Calculated properties

| Formula | Space group | System | Method | Result | measured |
|---|---|---|---|---|---|
| CoNi3Ge2Si2 | Pm, No. 6 | +0.8% (010) biaxial strain | PBE | lattice constant a 5.409 Å; lattice constant b 3.242 Å; lattice constant c 5.870 Å; density 7.040 g/cm³; mean distance to the nearest neighbour 2.319 Å; shortest distance from Si to its first shell of neighbours 2.273 Å | - |
| Ir2Ni2SiGe3 | Pm, No. 6 | +3% (001) biaxial strain | PBEsol | lattice constant a 5.582 Å; lattice constant b 3.568 Å; lattice constant c 5.766 Å; density 10.81 g/cm³; mean distance to the nearest neighbour 2.382 Å; shortest distance from Ge to its first shell of neighbours 2.374 Å | - |
| 15R-zinc sulfide | - | - | PBEsol | lattice constant a 3.787 Å; lattice constant c 46.47 Å; density 4.205 g/cm³; mean distance to the nearest neighbour 2.320 Å; shortest distance from Zn to its first shell of neighbours 2.319 Å; longest distance from Zn to its first shell of neighbours 2.325 Å | a = 3.82, c = 46.8 Å (15R, hexagonal axes); ZnS (phase not stated): density 4.079 g/cm³ (300 K) |
| K2VNbS6 | P4/m | at 6 GPa | PBE | lattice constant a 6.453 Å; lattice constant c 4.794 Å; density 3.447 g/cm³; mean distance to the nearest neighbour 2.457 Å; mean distance from the V site to its 6 nearest neighbours 2.320 Å | - |